Calculated properties

| formula | symmetry | theory | remark | result | experiment |
|---|---|---|---|---|---|
| hexagonal Ti2NCl | No. 187 | PET-OMAD-S (machine-learned potential) | - | shear modulus (Hill average) 108.8 GPa; Young's modulus (Hill average) 259.7 GPa; elastic constant C11 285.2 GPa; elastic constant C12 59.93 GPa; elastic constant C13 82.80 GPa; elastic constant C33 250.7 GPa | - |
| monoclinic In3Ga3Sb2As4 | No. 8 | GGA-PBEsol | - | shear modulus (Hill average) 28.31 GPa; Young's modulus (Hill average) 72.46 GPa; highest zone-centre vibration of the computed cell 235.1 cm⁻¹; energy of mixing from InGaSb2 and InGaAs2 in the R3m structure 13.95 meV/atom; Poisson's ratio (Hill average) 0.280; Vickers hardness (empirical estimate) 4.275 GPa | - |
| trigonal Cu3InGa2S3Se3 | No. 157 | PET-MAD-S 1.6 (machine-learned potential) | - | shear modulus (Hill average) 22.86 GPa; Young's modulus (Hill average) 61.54 GPa; highest zone-centre vibration of the computed cell 303.5 cm⁻¹; energy of mixing from CuInSSe and CuGaSSe in the P3m1 structure -7.166 meV/atom; Poisson's ratio (Hill average) 0.346; longitudinal speed of sound in a polycrystal 4.386 km/s | - |
| cubic CsRbTeBr6 | No. 216 | PET-OMAD-S (machine-learned potential) | - | shear modulus (Hill average) 4.81 GPa; Young's modulus (Hill average) 12.78 GPa; highest zone-centre vibration of the computed cell 194.3 cm⁻¹; energy of mixing from Rb2TeBr6 and Cs2TeBr6 in the Fm-3m structure 0.758 meV/atom; Poisson's ratio (Hill average) 0.329; longitudinal speed of sound in a polycrystal 2.077 km/s | - |
| monoclinic Ti5Pd3Si8 | No. 6 | MACE-MPA-0 (machine-learned potential) | - | shear modulus (Hill average) 43.69 GPa; Young's modulus (Hill average) 117.6 GPa | - |
| vacancy-ordered double perovskite cesium hexaiodostannate | - | LDA | doubtful | shear modulus (Hill average) 7.74 GPa; Young's modulus (Hill average) 20.98 GPa; elastic constant C11 28.06 GPa; elastic constant C12 22.25 GPa; elastic constant C44 14.55 GPa; Poisson's ratio (Hill average) 0.355 | - |
| orthorhombic Ge2SSe | No. 31 | rev-vdW-DF2 | - | shear modulus (Hill average) 20.90 GPa; Young's modulus (Hill average) 50.74 GPa; Poisson's ratio (Hill average) 0.214 | - |
| β-gallium(III) oxide | - | PET-OMAD-S (machine-learned potential) | - | shear modulus (Hill average) 73.14 GPa; Young's modulus (Hill average) 191.2 GPa | shear modulus = 88 GPa (β, single crystal), Young's modulus = 228 GPa (β, 298 K, Voigt average of measured single-crystal stiffnesses) |
| rhombohedral Hf2CO | No. 166 | MACE-MPA-0 (machine-learned potential) | - | shear modulus (Hill average) 110.2 GPa; Young's modulus (Hill average) 281.9 GPa; elastic constant C11 381.4 GPa; elastic constant C12 145.1 GPa; elastic constant C13 119.9 GPa; elastic constant C33 385.6 GPa | - |
| tetragonal Li2BrCl | No. 123 | PET-MAD-S 1.6 (machine-learned potential) | - | shear modulus (Hill average) 20.25 GPa; Young's modulus (Hill average) 50.09 GPa; energy of mixing from LiCl and LiBr in the Fm-3m structure 15.15 meV/atom; Poisson's ratio (Hill average) 0.236; longitudinal speed of sound in a polycrystal 4.513 km/s; transverse speed of sound in a polycrystal 2.651 km/s | - |
| LaSi2NbO8 | I-4m2 | LDA | - | shear modulus (Hill average) 71.26 GPa; Young's modulus (Hill average) 191.2 GPa; elastic constant C11 370.3 GPa; elastic constant C12 56.72 GPa; elastic constant C13 131.7 GPa; elastic constant C33 457.4 GPa | - |
| trigonal In2GaPAs2 | No. 156 | MACE-MPA-0 (machine-learned potential) | - | shear modulus (Hill average) 24.91 GPa; Young's modulus (Hill average) 65.39 GPa; elastic constant C11 97.67 GPa; elastic constant C12 39.98 GPa; elastic constant C13 34.28 GPa; elastic constant C33 111.2 GPa | - |
| Sn2GeSeTe2 | P3m1 | GGA-PBE | - | shear modulus (Hill average) 18.71 GPa; Young's modulus (Hill average) 46.84 GPa; elastic constant C11 73.11 GPa; elastic constant C12 19.00 GPa | - |
| tetragonal WGeSi | No. 107 | SevenNet-l3i5 (machine-learned potential) | - | shear modulus (Hill average) 94.16 GPa; Young's modulus (Hill average) 246.6 GPa; elastic constant C11 300.7 GPa; elastic constant C12 234.9 GPa; elastic constant C13 94.43 GPa; elastic constant C33 494.7 GPa | - |
| orthorhombic Sb2SeSI2 | No. 26 | SevenNet-0+D3(BJ) (machine-learned potential) | - | shear modulus (Hill average) 8.05 GPa; Young's modulus (Hill average) 21.34 GPa; highest zone-centre vibration of the computed cell 257.5 cm⁻¹; energy of mixing from SbSeI and SbSI in the Pnma structure 4.374 meV/atom; Poisson's ratio (Hill average) 0.326 | - |
| Pd2Pt2GeSi3 | Pm | PET-MAD-S 1.6 (machine-learned potential) | - | shear modulus (Hill average) 68.32 GPa; Young's modulus (Hill average) 178.8 GPa; highest zone-centre vibration of the computed cell 367.8 cm⁻¹; energy of mixing from Pt4GeSi3 and Pd4GeSi3 in the Pm structure -16.16 meV/atom; Poisson's ratio (Hill average) 0.309; longitudinal speed of sound in a polycrystal 4.885 km/s | - |
| monoclinic Ni3Al5 | No. 12 | EAM (force field) | - | shear modulus (Hill average) 36.15 GPa; Young's modulus (Hill average) 95.29 GPa; Poisson's ratio (Hill average) 0.318 | - |
| Cd3ZnSeS3 | Pmm2 | Stillinger-Weber (force field) | - | shear modulus (Hill average) 39.28 GPa; Young's modulus (Hill average) 98.09 GPa; energy of mixing from Cd3ZnSe4 and Cd3ZnS4 in the Pmm2 structure 5.256 meV/atom | - |
| orthorhombic TiCu | No. 62 | PET-OMAD-S (machine-learned potential) | - | shear modulus (Hill average) 46.60 GPa; Young's modulus (Hill average) 124.8 GPa; Poisson's ratio (Hill average) 0.340; longitudinal speed of sound in a polycrystal 5.348 km/s; transverse speed of sound in a polycrystal 2.636 km/s; elastic Debye temperature 367.4 K | Cu0.5Ti0.5 (alloy, amorphous): Debye temperature = 326 K (calorimetric, melt-spun ribbon, from low-temperature T^3 term, pulse calorimetry); TiCu (amorphous): Poisson's ratio = 0.36 (293 K); TiCu (amorphous): Young's modulus = 98.1 GPa |
| face-centered cubic platinum | - | CHGNet 0.3.0 (machine-learned potential) | - | shear modulus (Hill average) 27.32 GPa; Young's modulus (Hill average) 78.93 GPa; elastic constant C11 256.3 GPa; elastic constant C12 226.6 GPa; elastic constant C44 41.13 GPa; Poisson's ratio (Hill average) 0.444 | shear modulus = 64 GPa (approximate, sample dependent), Young's modulus = 165 GPa (fcc, 298 K, annealed), C11 = 346.7 GPa (single crystal, 300 K), C12 = 250.7 GPa (single crystal, 300 K), C44 = 76.5 GPa (single crystal, 300 K), Poisson's ratio = 0.39 |
| tetragonal Ga5P4Sb | No. 119 | SevenNet-0 (machine-learned potential) | - | shear modulus (Hill average) 24.96 GPa; Young's modulus (Hill average) 66.45 GPa; elastic constant C11 102.9 GPa; elastic constant C12 42.78 GPa; elastic constant C13 51.16 GPa; elastic constant C33 93.55 GPa | - |
| tetragonal Ag2Sb2Te3Se | No. 139 | SevenNet-l3i5 (machine-learned potential) | - | shear modulus (Hill average) 17.24 GPa; Young's modulus (Hill average) 46.83 GPa; highest zone-centre vibration of the computed cell 113.9 cm⁻¹; Poisson's ratio (Hill average) 0.359; longitudinal speed of sound in a polycrystal 3.360 km/s; transverse speed of sound in a polycrystal 1.578 km/s | - |
| tetragonal Ru2GaAl | No. 123 | PET-OMAD-S (machine-learned potential) | - | shear modulus (Hill average) 94.93 GPa; Young's modulus (Hill average) 247.0 GPa; elastic constant C11 299.1 GPa; elastic constant C12 160.3 GPa; elastic constant C13 161.4 GPa; elastic constant C33 297.3 GPa | - |
| cubic Ba4Zr3PbO12 | No. 229 | SevenNet-0 (machine-learned potential) | - | shear modulus (Hill average) 77.82 GPa; Young's modulus (Hill average) 196.2 GPa; highest zone-centre vibration of the computed cell 721.9 cm⁻¹; energy of mixing from BaZrO3 and BaPbO3 in the Pm-3m structure 2.381 meV/atom; Poisson's ratio (Hill average) 0.260; longitudinal speed of sound in a polycrystal 6.081 km/s | - |
| Ti2TaWN2 | P4mm | PET-MAD-S 1.6 (machine-learned potential) | - | shear modulus (Hill average) 82.75 GPa; Young's modulus (Hill average) 216.9 GPa; elastic constant C11 348.3 GPa; elastic constant C12 203.4 GPa; elastic constant C13 165.6 GPa; elastic constant C33 167.6 GPa | - |
| orthorhombic ScAl2InN4 | No. 47 | r²SCAN | - | shear modulus (Hill average) 155.3 GPa; Young's modulus (Hill average) 379.2 GPa; highest zone-centre vibration of the computed cell 737.0 cm⁻¹; Poisson's ratio (Hill average) 0.221; longitudinal speed of sound in a polycrystal 8.961 km/s; transverse speed of sound in a polycrystal 5.362 km/s | - |
| orthorhombic HfScGaAl | No. 74 | MACE-MPA-0 (machine-learned potential) | - | shear modulus (Hill average) 57.39 GPa; Young's modulus (Hill average) 142.6 GPa; highest zone-centre vibration of the computed cell 296.8 cm⁻¹; Poisson's ratio (Hill average) 0.242; longitudinal speed of sound in a polycrystal 4.865 km/s; transverse speed of sound in a polycrystal 2.837 km/s | - |
| monoclinic SnPt2S2Se4 | No. 5 | PET-MAD-S 1.6+D3(BJ) (machine-learned potential) | - | shear modulus (Hill average) 22.44 GPa; Young's modulus (Hill average) 57.02 GPa; Poisson's ratio (Hill average) 0.270 | - |
| monoclinic SnPtS2Se2 | No. 6 | PBE+D3(BJ) | - | shear modulus (Hill average) 28.48 GPa; Young's modulus (Hill average) 70.74 GPa; Poisson's ratio (Hill average) 0.242 | - |
| rhombohedral ZnCdHfGeO6 | No. 146 | MACE-MPA-0+D3(BJ) (machine-learned potential) | - | shear modulus (Hill average) 88.95 GPa; Young's modulus (Hill average) 230.4 GPa; elastic constant C11 343.7 GPa; elastic constant C12 151.2 GPa; elastic constant C13 118.7 GPa; elastic constant C33 251.3 GPa | - |
| monoclinic Mg2Ti3SnO10 | No. 8 | rigid-ion Morse (force field) | - | shear modulus (Hill average) 74.16 GPa; Young's modulus (Hill average) 192.7 GPa; highest zone-centre vibration of the computed cell 876.1 cm⁻¹; energy of mixing from MgTi2O5 and MgSn2O5 in the Cmcm structure 11.97 meV/atom; Poisson's ratio (Hill average) 0.299; longitudinal speed of sound in a polycrystal 7.956 km/s | - |
| orthorhombic WTiS4 | No. 74 | PET-OMAD-S (machine-learned potential) | - | shear modulus (Hill average) 37.93 GPa; Young's modulus (Hill average) 96.01 GPa; highest zone-centre vibration of the computed cell 381.6 cm⁻¹; Poisson's ratio (Hill average) 0.266; longitudinal speed of sound in a polycrystal 4.562 km/s; transverse speed of sound in a polycrystal 2.577 km/s | - |